Calculated properties

formula  space group  case  functional  remark  result
γ-dinickel orthosilicate  -  -0.5% [111] uniaxial strain  r²SCANh  -  calculated band gap 3.93 eV
Ga₃AgZr₂  R3̄m  -  mBEEF  doubtful: it includes the strain energy of another functional's geometry  formation energy -0.52 eV per atom
TlAuI₄  C2/m  at p = 1 GPa  HSEsol  -  onset of strong absorption (10 per μm) 1.513 eV; reflectance at 589 nm 36.12 %; refractive index at 589 nm 2.494; extinction coefficient at 589 nm 1.846; refractive index at 193 nm 1.536; extinction coefficient at 193 nm 1.709
Y₃C₂  R3̄m  at p = 1 GPa  mBEEF  -  density of states within about 0.2 eV of the Fermi level 0.268 states/eV per atom
Mn2STe  Pmc21  -  PBEsol  -  lowest optical phonon at the zone centre (negative if imaginary) 36.67 cm⁻¹
GaTa₂Se₂  R3̄m  (0001) in-plane biaxial strain of +1.5%  r²SCAN+D3(BJ)  -  density of states within about 0.2 eV of the Fermi level 0.436 states/eV per atom; energy relative to the unstrained cell 4.671 meV/atom; mean in-plane stress, positive in tension 2.470 GPa
RuWSc  Imma  at the lattice parameters of ScWFe  PBEsol  -  density of states within about 0.2 eV of the Fermi level 0.753 states/eV per atom
rhombohedral BaBiO3  R-3  -  HSE06  -  calculated band gap 0.98 eV
Si₃GeC₂  Cmc2₁  -  LDA  -  mean electron effective mass 0.30 electron masses
Y₈AsP₃Sb₄  I4/mmm  -  BEEF-vdW  -  density of states within about 0.4 eV of the Fermi level 0.130 states/eV per atom
scheelite-type strontium molybdate(VI)  -  -  HSE06  -  mean electron effective mass 2.15 electron masses
Nb4CrCuB4  P4/m  -  PET-OMat-S (machine-learned potential)  without LO-TO splitting  highest zone-center phonon frequency 709 cm⁻¹